Calculated properties

DFT (PBEsol) predicts that In2Ag6Ca3Sr (space group R3m) has an elastic constant C33 of 98.14 GPa, an elastic constant C44 of 19.85 GPa, a Poisson's ratio (Hill average) of 0.327, a longitudinal speed of sound in a polycrystal of 3.689 km/s, a transverse speed of sound in a polycrystal of 1.869 km/s and an elastic Debye temperature of 220.5 K.
DFT (PBEsol) predicts that TiNb2Ru5Al2 (space group P4/mmm) has an elastic constant C33 of 404.9 GPa, an elastic constant C44 of 95.64 GPa, a Poisson's ratio (Hill average) of 0.296, a longitudinal speed of sound in a polycrystal of 6.442 km/s, a transverse speed of sound in a polycrystal of 3.470 km/s and an elastic Debye temperature of 474.9 K.